YHfAg6 in Pmm2 by r²SCAN → states at the Fermi level per eV per atom of its element (Y 4d) 0.68, states at the Fermi level per eV per atom of its element (Hf 5d) 1.41, states at the Fermi level per eV per atom of its element (Ag 4d) 0.046
MnCu2Al3 in P4/mmm by r²SCAN → states at the Fermi level per eV per atom of its element (Mn 3d) 0.50, states at the Fermi level per eV per atom of its element (Cu 3d) 0.052, states at the Fermi level per eV per atom of its element (Al 3p) 0.18
cubic NiCr2S4 in Fd-3m by r²SCAN → states at the Fermi level per eV per atom of its element (Ni 3d) 2.30, states at the Fermi level per eV per atom of its element (Cr 3d) 0.39, states at the Fermi level per eV per atom of its element (S 3p) 0.22
hexagonal CeAuIn in P-62m by r²SCAN → states at the Fermi level per eV per atom of its element (Ce 5d) 0.60, states at the Fermi level per eV per atom of its element (Ce 4f) 0.27, states at the Fermi level per eV per atom of its element (Au 5d) 0.045, states at the Fermi level per eV per atom of its element (In 5s) 0.019, states at the Fermi level per eV per atom of its element (In 5p) 0.34
orthorhombic Sc7Au3N2 in Cmmm by r²SCAN → states at the Fermi level per eV per atom of its element (Sc 3d) 1.18, states at the Fermi level per eV per atom of its element (Au 5d) 0.095, states at the Fermi level per eV per atom of its element (N 2p) 0.027
hexagonal Sc3Mn3Al7Si5 in P6_3/mmc by r²SCAN → states at the Fermi level per eV per atom of its element (Sc 3d) 0.18, states at the Fermi level per eV per atom of its element (Mn 3d) 0.30, states at the Fermi level per eV per atom of its element (Al 3p) 0.083, states at the Fermi level per eV per atom of its element (Si 3p) 0.041
triclinic RbBaFe2Br8 in P-1 by r2SCAN+U+rVV10 → states at the Fermi level per eV per atom of its element (Ba 5d) 0.036, states at the Fermi level per eV per atom of its element (Fe 3d) 2.78, states at the Fermi level per eV per atom of its element (Br 4p) 0.24
tetragonal Hf4AuZn in P4/mmm by r²SCAN → states at the Fermi level per eV per atom of its element (Hf 5d) 0.58, states at the Fermi level per eV per atom of its element (Au 5d) 0.070, states at the Fermi level per eV per atom of its element (Zn 3d) 0.014
monoclinic Ag2Sn3Se8 in C2/m by r2SCAN+rVV10 → states at the Fermi level per eV per atom of its element (Ag 4d) 0.24, states at the Fermi level per eV per atom of its element (Sn 5s) 0.011, states at the Fermi level per eV per atom of its element (Sn 5p) 0.023, states at the Fermi level per eV per atom of its element (Se 4p) 0.40
rhombohedral K4Ce3VO8 in R-3m by r2SCAN+U → states at the Fermi level per eV per atom of its element (Ce 5d) 0.011, states at the Fermi level per eV per atom of its element (Ce 4f) 3.48, states at the Fermi level per eV per atom of its element (V 3d) 0.20, states at the Fermi level per eV per atom of its element (O 2p) 0.006
monoclinic Cu5Si in Cm by r²SCAN → states at the Fermi level per eV per atom of its element (Cu 3d) 0.10, states at the Fermi level per eV per atom of its element (Si 3p) 0.37
hexagonal FePd3 in P6_3/mmc by r²SCAN → states at the Fermi level per eV per atom of its element (Fe 3d) 0.17, states at the Fermi level per eV per atom of its element (Pd 4d) 0.42
cubic Co2NbIn in Fm-3m by r²SCAN → states at the Fermi level per eV per atom of its element (Co 3d) 0.16, states at the Fermi level per eV per atom of its element (Nb 4d) 0.37, states at the Fermi level per eV per atom of its element (In 5s) 0.004, states at the Fermi level per eV per atom of its element (In 5p) 0.093
Ca6Al2Sb in Immm by r²SCAN → states at the Fermi level per eV per atom of its element (Ca 3d) 0.51, states at the Fermi level per eV per atom of its element (Al 3p) 0.68, states at the Fermi level per eV per atom of its element (Sb 5s) 0.013, states at the Fermi level per eV per atom of its element (Sb 5p) 0.11
orthorhombic YAu5Al2 in Immm by r²SCAN → states at the Fermi level per eV per atom of its element (Y 4d) 0.57, states at the Fermi level per eV per atom of its element (Au 5d) 0.083, states at the Fermi level per eV per atom of its element (Al 3p) 0.38
hexagonal Y3Rh9Sn3P2 in P-62m by r²SCAN → states at the Fermi level per eV per atom of its element (Y 4d) 0.35, states at the Fermi level per eV per atom of its element (Rh 4d) 0.35, states at the Fermi level per eV per atom of its element (Sn 5s) 0.085, states at the Fermi level per eV per atom of its element (Sn 5p) 0.19, states at the Fermi level per eV per atom of its element (P 3p) 0.23
ScGa2 in Cmmm by r²SCAN → states at the Fermi level per eV per atom of its element (Sc 3d) 0.62, states at the Fermi level per eV per atom of its element (Ga 4s) 0.050, states at the Fermi level per eV per atom of its element (Ga 4p) 0.22
orthorhombic TaNb5Mo6 in Immm by r²SCAN → states at the Fermi level per eV per atom of its element (Ta 5d) 0.36, states at the Fermi level per eV per atom of its element (Nb 4d) 0.37, states at the Fermi level per eV per atom of its element (Mo 4d) 0.54
tetragonal La2MgNi4Si3 in P-4m2 by r²SCAN → states at the Fermi level per eV per atom of its element (La 5d) 0.60, states at the Fermi level per eV per atom of its element (La 4f) 0.074, states at the Fermi level per eV per atom of its element (Ni 3d) 0.53, states at the Fermi level per eV per atom of its element (Si 3p) 0.43
orthorhombic YSi3 in Cmcm by r²SCAN → states at the Fermi level per eV per atom of its element (Y 4d) 0.40, states at the Fermi level per eV per atom of its element (Si 3p) 0.23
hexagonal HfZrBiSb in P-6m2 by r2SCAN+rVV10 → states at the Fermi level per eV per atom of its element (Hf 5d) 0.55, states at the Fermi level per eV per atom of its element (Zr 4d) 0.69, states at the Fermi level per eV per atom of its element (Bi 6s) 0.004, states at the Fermi level per eV per atom of its element (Bi 6p) 0.041, states at the Fermi level per eV per atom of its element (Sb 5s) 0.001, states at the Fermi level per eV per atom of its element (Sb 5p) 0.029
orthorhombic Rh2IrZn8 in Immm by r²SCAN → states at the Fermi level per eV per atom of its element (Rh 4d) 0.34, states at the Fermi level per eV per atom of its element (Ir 5d) 0.31, states at the Fermi level per eV per atom of its element (Zn 3d) 0.007
monoclinic ScPd8Ga2 in C2/m by r²SCAN → states at the Fermi level per eV per atom of its element (Sc 3d) 0.44, states at the Fermi level per eV per atom of its element (Pd 4d) 0.24, states at the Fermi level per eV per atom of its element (Ga 4s) 0.11, states at the Fermi level per eV per atom of its element (Ga 4p) 0.36
rhombohedral EuNb2V2O11 in R-3m by r²SCAN → states at the Fermi level per eV per atom of its element (Eu 5d) 0.014, states at the Fermi level per eV per atom of its element (Eu 4f) 5.02, states at the Fermi level per eV per atom of its element (Nb 4d) 0.90, states at the Fermi level per eV per atom of its element (V 3d) 0.32, states at the Fermi level per eV per atom of its element (O 2p) 0.032